Simulation summary

At the GGA-PBEsol level, tetragonal argentic oxide [P42/mmc, no. 131] (r2SCAN structure) shows a mean Fermi velocity of 3.98 ×10⁵ m/s.
At the r²SCAN level, orthorhombic ReLu2C2 [Pnma, no. 62] (r2SCAN structure, axes b < a < c) shows a mean Fermi velocity of 4.16 ×10⁵ m/s.
At the r2SCAN with spin–orbit coupling level, tetragonal Hg2Sr3 [P4/mbm, no. 127] (r2SCAN structure) (remark: a lower, magnetic state may exist) shows a mean Fermi velocity of 3.46 ×10⁵ m/s.
According to GGA-PBEsol, tetragonal Ni4ScAs2 [P42/mnm, no. 136] (r2SCAN structure) has a mean Fermi velocity of 2.87 ×10⁵ m/s.